Calculated properties

At the r²SCAN level, tetragonal intermetallic FeCu5Al2 in P4/mmm shows a DOS at EF of 0.34 per eV per atom.